Simulation summary

## BaY2ZnS5 (space group I4/mcm)
r2SCAN + spin-orbit coupling results
valence-band spin-splitting energy: 0.00 meV
valence-band spin-splitting constant: 0.00 eV Å
conduction-band spin splitting Δc: 0.00 meV
spin-splitting parameter α of the conduction band: 0.00 eV Å

## Rh2S3 (space group Pbcn)
r2SCAN + spin-orbit coupling results
valence-band spin-splitting energy: 0.00 meV
valence-band spin-splitting constant: 0.00 eV Å
conduction-band spin splitting Δc: 0.00 meV
spin-splitting parameter α of the conduction band: 0.00 eV Å

## PdAs2F8 (space group C2/m)
r2SCAN + spin-orbit coupling results
valence-band spin-splitting energy: 0.00 meV
valence-band spin-splitting constant: 0.00 eV Å
conduction-band spin splitting Δc: 0.00 meV
spin-splitting parameter α of the conduction band: 0.00 eV Å

## SrTe2O5 (space group P2_1/c)
r2SCAN + spin-orbit coupling results
valence-band spin-splitting energy: 0.00 meV
valence-band spin-splitting constant: 0.00 eV Å
conduction-band spin splitting Δc: 0.00 meV
spin-splitting parameter α of the conduction band: 0.00 eV Å

## Rb2ZnSnBr6 (space group R-3)
r2SCAN + spin-orbit coupling results
valence-band spin-splitting energy: 0.00 meV
valence-band spin-splitting constant: 0.00 eV Å
conduction-band spin splitting Δc: 0.00 meV
spin-splitting parameter α of the conduction band: 0.00 eV Å

## La2GeAt2 (space group P-3m1)
r2SCAN + spin-orbit coupling results
valence-band spin-splitting energy: 0.00 meV
valence-band spin-splitting constant: 0.00 eV Å
conduction-band spin splitting Δc: 0.00 meV
spin-splitting parameter α of the conduction band: 0.00 eV Å

## BaCeV2O8 (space group P-3m1)
r2SCAN + spin-orbit coupling results
valence-band spin-splitting energy: 0.00 meV
valence-band spin-splitting constant: 0.00 eV Å
conduction-band spin splitting Δc: 0.00 meV
spin-splitting parameter α of the conduction band: 0.00 eV Å

## C14H14FNO2 (space group P-1)
r2SCAN + spin-orbit coupling results
valence-band spin-splitting energy: 0.00 meV
valence-band spin-splitting constant: 0.00 eV Å
conduction-band spin splitting Δc: 0.00 meV
spin-splitting parameter α of the conduction band: 0.00 eV Å

## RbNaCeS3 (space group P2_1/m)
r2SCAN + spin-orbit coupling results
valence-band spin-splitting energy: 0.00 meV
valence-band spin-splitting constant: 0.00 eV Å
conduction-band spin splitting Δc: 0.00 meV
spin-splitting parameter α of the conduction band: 0.00 eV Å

## Fr2RbAsI6 (space group Fm-3m)
r2SCAN + spin-orbit coupling results
valence-band spin-splitting energy: 0.00 meV
valence-band spin-splitting constant: 0.00 eV Å
conduction-band spin splitting Δc: 0.00 meV
spin-splitting parameter α of the conduction band: 0.00 eV Å

## Sr2GaGeN (space group P2_1/m)
r2SCAN + spin-orbit coupling results
valence-band spin-splitting energy: 0.00 meV
valence-band spin-splitting constant: 0.00 eV Å
conduction-band spin splitting Δc: 0.00 meV
spin-splitting parameter α of the conduction band: 0.00 eV Å

## K3Bi2V3O12 (space group C2/c)
r2SCAN + spin-orbit coupling results
valence-band spin-splitting energy: 0.00 meV
valence-band spin-splitting constant: 0.00 eV Å
conduction-band spin splitting Δc: 0.00 meV
spin-splitting parameter α of the conduction band: 0.00 eV Å